{"formula": "Ru(0001) with a (2×2) O adlayer at quarter-monolayer coverage in hcp hollows", "case": "band of the bend of CH bonded to two C and Pt (mixed with the C-C stretch of CH bonded to two C and Pt; the 3rd highest in wavenumber of 5 such; 3 modes per cell) at the reacting site after the step Pt(MeCp)Me3 → C9H15Pt* + H* (Pt(MeCp)Me3 dissociates at a C-H bond of the ring's methyl), lateral cell size 1.0 nm²", "xc": "r2SCAN+rVV10", "remark": "such values missed their lab check in r2SCAN+rVV10; the product may have lower forms", "min. harmonic freq. in the band [cm⁻¹]": 1049, "maximum harmonic wavenumber among the band's modes [cm⁻¹]": 1068}
{"formula": "α-cristobalite SiO2(101) with 4.9 single silanols per nm²", "case": "band of the antisymmetric deformation of CH3 bonded to Si (6 modes per cell) at the reacting site after the step Hf-O-H* + SiMe3(NMe2) → Hf-O-SiMe3* + HNMe2 (earlier: HfCl4 binds at O-H and loses Cl as HCl, then H2O replaces the grafted group's Cl with OH, releasing HCl (three times)), 1.6 nm² cell", "xc": "r2SCAN+rVV10", "remark": "such values missed their lab check in r2SCAN+rVV10; the product may have lower forms", "min. harmonic freq. in the band [cm⁻¹]": 1433, "maximum harmonic wavenumber among the band's modes [cm⁻¹]": 1457}